We ran HSE06 on the (001) SbAsS<sub>3</sub> surface in Pnma (outermost layer S, subsurface AsS, from the bulk band edges) and found that its ionization energy is 5.80 eV. When the (10-12) BaHfV<sub>2</sub>O<sub>8</sub> surface in P-3m1 (outermost layer O, subsurface O, from the bulk band edges) is calculated with HSE06, the ionization energy is 8.42 eV. When the (001) Ag<sub>2</sub>SiTe<sub>3</sub> surface in P2<sub>1</sub>/c (outermost layer Ag, subsurface Te, from the bulk band edges) is calculated with HSE06, the ionization energy is 5.14 eV. We ran HSE06 on the (110) surface of BeZnSn2As4 in I-42m (ending in half a plane of As over 2 Sn, from the bulk band edges) and found that its ionization energy is 4.90 eV.